DD-RSH-CAM run on MgZnSe2 (space group P-4m2), Pd on Zn's site, an ordered alloy (remark: a charge may not be stable) finished: lowest stable charge state = -2 e
hybrid DFT (HSE06) run on normal spinel MgAl2O4, interstitial Zn (remark: a lower state may be missing; a charge may not be stable; a further charge may be stable; this method missed its lab check) finished: lowest stable charge state = -2 e
DD-RSH-CAM run on tetragonal ordered In0.5Al0.5P (space group No. 115), In-site Rh finished: lowest stable charge state = -2 e
r²SCAN with HSE06 band edges run on cubic ordered Ga0.25Al0.75P (space group No. 215), Ga-site Pt, ordered alloy finished: lowest stable charge state = -2 e
hybrid DFT (HSE06) run on tetragonal ordered AlSb0.5As0.5 (space group No. 115), interstitial Cr, ordered alloy (remark: a lower state may be missing; a further charge may be stable; this method missed its lab check) finished: lowest stable charge state = 0.00 e
DD-RSH-CAM run on zircon-type ZrSiO4, Si-site Mo (remark: the carriers may be the host's own; a charge may not be stable) finished: lowest stable charge state = -4 e
hybrid DFT (HSE06) run on tetragonal Zn2SnO4 (space group No. 91), Sn-site La (remark: not checked against measurements) finished: lowest stable charge state = -1 e
hybrid DFT (HSE06) run on rhombohedral YOF (space group No. 166), interstitial Au (remark: a lower state may be missing; the guest may have taken a host atom's site; a further charge may be stable; this method missed its lab check) finished: lowest stable charge state = -1 e